DFT results

Within spin-polarized r2SCAN+rVV10 on geometries relaxed without spin, a parallel-plate capacitor of wurtzite-type AlN(0001) with both Pd(110) plates grounded (8 cation planes thick, fcc Pd strained to fit the film, abrupt single-domain model) (remark: the same calculation in r2SCAN+rVV10 missed its lab check; includes any change in the interface's bonding) is found to have an n-type SBH difference between polarization states (away from minus toward the electrode) of 0.89 eV. Within LDA on r2SCAN+rVV10 geometries, a shorted capacitor of polar (Pca21) Hf0.5Zr0.5O2 (001) between Au(111) electrodes (8 cation planes thick, ordered alloy, fcc Au strained to fit the film, abrupt single-domain model, polarization counted from cubic fluorite) (remark: the same calculation in r2SCAN+rVV10 missed its lab check; an electrode reconstructed; includes any change in the interface's bonding) is found to have an n-type SBH difference between polarization states (away from minus toward the electrode) of 0.06 eV. a shorted capacitor of tetragonal (P4mm) PbZr0.5Ti0.5O3 (001) between O-ended RuO2(101) electrodes (11 cation planes thick, ending in PbO, ordered alloy, rutile RuO2 strained to fit the film, single domain) was studied in LDA on r2SCAN+rVV10 geometries (remark: the same calculation in r2SCAN+rVV10 missed its lab check; the electrode is strained by up to 5.5%; an interface reacted; includes any change in the interface's bonding), where its n-type SBH difference between polarization states (away from minus toward the electrode) equals 0.74 eV. Within PBEsol on r2SCAN+rVV10 geometries, a metal-ferroelectric-metal stack of (111)-oriented Pca2_1 HfO2 and Cu(111) electrodes at zero bias (6 cation planes thick, fcc Cu strained to fit the film, abrupt single-domain model, polarization counted from cubic fluorite) (remark: the same calculation in r2SCAN+rVV10 missed its lab check; the electrode is strained by up to 6.2%; an electrode reconstructed; includes any change in the interface's bonding) is found to have an n-type SBH difference between polarization states (away from minus toward the electrode) of 0.16 eV. Within PBEsol with a finer k-mesh on r2SCAN+rVV10 geometries, a zero-bias junction of FE Hf0.5Zr0.5O2(001) (Pca2_1) with Nb-terminated NbN(111) on both sides (8 cation planes thick, ordered alloy, rock-salt NbN strained to fit the film, abrupt single-domain model, polarization counted from cubic fluorite) (remark: the same calculation in r2SCAN+rVV10 missed its lab check; an electrode reconstructed; a band edge may be pinned at the Fermi level; includes any change in the interface's bonding) is found to have an n-type SBH difference between polarization states (away from minus toward the electrode) of 0.49 eV. a tetragonal P4mm PbTiO3(001) slab between two Ru-terminated RuAl(001) contacts held at the same potential (17 cation planes thick, ending in TiO2, CsCl-type RuAl strained to fit the film, abrupt single-domain model) was studied in RPBE on r2SCAN+rVV10 geometries (remark: the same calculation in r2SCAN+rVV10 missed its lab check; the electrode is strained by up to 8.0%; carriers spilled into the film in r2SCAN+rVV10, so barriers and fields reflect a pinned band edge, not the interface; includes any change in the interface's bonding), where its n-type SBH difference between polarization states (away from minus toward the electrode) equals 0.81 eV. Within r2SCAN+rVV10, a parallel-plate capacitor of wurtzite-type AlN(0001) with both Mo(111) plates grounded (8 cation planes thick, bcc Mo strained to fit the film, abrupt single-domain model) (remark: this method missed its lab check; an electrode reconstructed; includes any change in the interface's bonding) is found to have an n-type SBH difference between polarization states (away from minus toward the electrode) of 0.03 eV, an n-type SBH difference between polarization states (away from minus toward the electrode, scaled to large film thickness) of 0.03 eV and a λ_eff of 0.001 angstrom. Within LDA on r2SCAN+rVV10 geometries, an orthorhombic (Pca2_1) Hf0.5Zr0.5O2(001) ferroelectric capacitor with W(110) electrodes at zero bias (8 cation planes thick, ordered alloy, at +2% biaxial strain, bcc W strained to fit the film, abrupt single-domain model, polarization counted from cubic fluorite) (remark: the same calculation in r2SCAN+rVV10 missed its lab check; includes any change in the interface's bonding) is found to have an n-type SBH difference between polarization states (away from minus toward the electrode) of -0.30 eV. Within PBEsol with a finer k-mesh on r2SCAN+rVV10 geometries, (0001)-oriented wurtzite GaN between short-circuited zirconium-terminated ZrN(111) electrodes (8 cation planes thick, rock-salt ZrN strained to fit the film, abrupt single-domain model) (remark: the same calculation in r2SCAN+rVV10 missed its lab check; carriers spilled into the film in r2SCAN+rVV10, so barriers and fields reflect a pinned band edge, not the interface; includes any change in the interface's bonding) is found to have an n-type SBH difference between polarization states (away from minus toward the electrode) of -1.46 eV. a shorted capacitor of tetragonal (P4mm) BaTiO3 (001) between SrO-ended SrRuO3(001) electrodes (17 cation planes thick, ending in TiO2, cubic perovskite SrRuO3 strained to fit the film, abrupt single-domain model) was studied in LDA on r2SCAN+rVV10 geometries (remark: the same calculation in r2SCAN+rVV10 missed its lab check; a band edge may be pinned at the Fermi level; includes any change in the interface's bonding), where its n-type SBH difference between polarization states (away from minus toward the electrode) equals 0.64 eV. a zero-bias junction of FE Hf0.5Zr0.5O2(001) (Pca2_1) with Ti-terminated TiN(111) on both sides (8 cation planes thick, ordered alloy, rock-salt TiN strained to fit the film, abrupt single-domain model, polarization counted from cubic fluorite) was studied in PBEsol with a finer k-mesh on r2SCAN+rVV10 geometries (remark: the same calculation in r2SCAN+rVV10 missed its lab check; includes any change in the interface's bonding), where its n-type SBH difference between polarization states (away from minus toward the electrode) equals 0.25 eV. a zero-bias junction of FE HfO2(001) (Pca2_1) with N-terminated NbN(111) on both sides (8 cation planes thick, rock-salt NbN strained to fit the film, abrupt single-domain model, polarization counted from cubic fluorite) was studied in PBEsol on r2SCAN+rVV10 geometries (remark: the same calculation in r2SCAN+rVV10 missed its lab check; an electrode reconstructed; includes any change in the interface's bonding), where its n-type SBH difference between polarization states (away from minus toward the electrode) equals -0.91 eV. Within LDA on r2SCAN+rVV10 geometries, an orthorhombic (Pca2_1) Hf0.5Zr0.5O2(111) ferroelectric capacitor with Ru(0001) electrodes at zero bias (6 cation planes thick, ordered alloy, at +1% biaxial strain, hcp Ru strained to fit the film, abrupt single-domain model, polarization counted from cubic fluorite) (remark: the same calculation in r2SCAN+rVV10 missed its lab check; includes any change in the interface's bonding) is found to have an n-type SBH difference between polarization states (away from minus toward the electrode) of -0.18 eV. a shorted capacitor of wurtzite AlN (0001) between Ru(0001) electrodes (12 cation planes thick, hcp Ru strained to fit the film, abrupt single-domain model) was studied in PBEsol with a finer k-mesh on r2SCAN+rVV10 geometries (remark: the same calculation in r2SCAN+rVV10 missed its lab check; sensitive to the k-mesh; includes any change in the interface's bonding), where its n-type SBH difference between polarization states (away from minus toward the electrode) equals -0.13 eV. a shorted capacitor of wurtzite Al0.67Sc0.33N (0001) between Ta(111) electrodes (8 cation planes thick, ordered alloy with zigzag chains of the rarer cation, bcc Ta strained to fit the film, single domain) was studied in TASK on r2SCAN+rVV10 geometries (remark: the same calculation in r2SCAN+rVV10 missed its lab check; the electrode is strained by up to 5.3%; an electrode reconstructed; an interface reacted; includes any change in the interface's bonding), where its n-type SBH difference between polarization states (away from minus toward the electrode) equals 0.50 eV. (0001)-oriented wurtzite AlN between short-circuited titanium-terminated TiN(111) electrodes (16 cation planes thick, rock-salt TiN strained to fit the film, abrupt single-domain model) was studied in r2SCAN+rVV10 (remark: this method missed its lab check; sensitive to spin; includes any change in the interface's bonding), where its n-type SBH difference between polarization states (away from minus toward the electrode) equals -0.38 eV, its n-type SBH difference between polarization states (away from minus toward the electrode, scaled to large film thickness) equals -0.38 eV and its λ_eff equals -0.012 angstrom. Within PBEsol on r2SCAN+rVV10 geometries, the Ag(001)/P4mm-PbZr0.5Ti0.5O3(001)/Ag(001) junction in short circuit (17 cation planes thick, ending in (Zr,Ti)O2, ordered alloy, fcc Ag strained to fit the film, abrupt single-domain model) (remark: the same calculation in r2SCAN+rVV10 missed its lab check; sensitive to the k-mesh; a band edge is near the Fermi level in r2SCAN+rVV10, so carriers may spill into the film; includes any change in the interface's bonding) is found to have an n-type SBH difference between polarization states (away from minus toward the electrode) of 1.51 eV. Within RPBE on r2SCAN+rVV10 geometries, a shorted capacitor of tetragonal (P4mm) PbTiO3 (001) between Pt(001) electrodes (17 cation planes thick, ending in TiO2, at -1% biaxial strain, fcc Pt strained to fit the film, abrupt single-domain model) (remark: the same calculation in r2SCAN+rVV10 missed its lab check; includes any change in the interface's bonding) is found to have an n-type SBH difference between polarization states (away from minus toward the electrode) of 0.05 eV. the Pt(001)/P4mm-BaTiO3(001)/Pt(001) junction in short circuit (17 cation planes thick, ending in TiO2, at -1% biaxial strain, fcc Pt strained to fit the film, abrupt single-domain model) was studied in PBEsol with a finer k-mesh on r2SCAN+rVV10 geometries (remark: the same calculation in r2SCAN+rVV10 missed its lab check; sensitive to the k-mesh; carriers spilled into the film in r2SCAN+rVV10, so barriers and fields reflect a pinned band edge, not the interface; includes any change in the interface's bonding), where its n-type SBH difference between polarization states (away from minus toward the electrode) equals 0.57 eV. Within RPBE on r2SCAN+rVV10 geometries, a shorted capacitor of polar (Pca21) Hf0.5Zr0.5O2 (111) between V-ended VN(111) electrodes (6 cation planes thick, ordered alloy, rock-salt VN strained to fit the film, abrupt single-domain model, polarization counted from cubic fluorite) (remark: the same calculation in r2SCAN+rVV10 missed its lab check; the electrode is strained by up to 6.9%; an electrode reconstructed; includes any change in the interface's bonding) is found to have an n-type SBH difference between polarization states (away from minus toward the electrode) of 0.09 eV. a shorted capacitor of polar (Pca21) Hf0.5Zr0.5O2 (001) between Mo(110) electrodes (8 cation planes thick, ordered alloy, bcc Mo strained to fit the film, abrupt single-domain model, polarization counted from cubic fluorite, with 1/2 O removed and 1/2 N added for each outermost cation at its top interface, at the bottom electrode) was studied in RPBE on r2SCAN+rVV10 geometries (remark: the same calculation in r2SCAN+rVV10 missed its lab check; includes any change in the interface's bonding), where its n-type SBH difference between polarization states (away from minus toward the electrode) equals 0.18 eV. Within spin-polarized r2SCAN+rVV10 on geometries relaxed without spin, a short-circuited thin-film capacitor of (001)-oriented P4mm PbTiO3 contacted by the RuO2 planes of two SrRuO3(001) electrodes (17 cation planes thick, ending in PbO, cubic perovskite SrRuO3 strained to fit the film, abrupt single-domain model, with Sr in place of all the outermost cations at its top interface, at the bottom electrode) (remark: the same calculation in r2SCAN+rVV10 missed its lab check; carriers spilled into the film in r2SCAN+rVV10, so barriers and fields reflect a pinned band edge, not the interface; sensitive to spin; a band edge is near the Fermi level in r2SCAN+rVV10, so carriers may spill into the film; includes any change in the interface's bonding) is found to have an n-type SBH difference between polarization states (away from minus toward the electrode) of 0.91 eV. Within PBEsol on r2SCAN+rVV10 geometries, a metal-ferroelectric-metal stack of (111)-oriented Pca2_1 Hf0.5Zr0.5O2 and Cu(111) electrodes at zero bias (6 cation planes thick, ordered alloy, fcc Cu strained to fit the film, abrupt single-domain model, polarization counted from cubic fluorite) (remark: the same calculation in r2SCAN+rVV10 missed its lab check; the electrode is strained by up to 5.7%; includes any change in the interface's bonding) is found to have an n-type SBH difference between polarization states (away from minus toward the electrode) of 0.12 eV. Within LDA on r2SCAN+rVV10 geometries, a polar o-phase (Pca21) ZrO2 (001) layer between two grounded Co-terminated CoSi2 (001) contacts (8 cation planes thick, fluorite-type CoSi2 strained to fit the film, abrupt single-domain model, polarization counted from cubic fluorite) (remark: the same calculation in r2SCAN+rVV10 missed its lab check; includes any change in the interface's bonding) is found to have an n-type SBH difference between polarization states (away from minus toward the electrode) of -1.00 eV.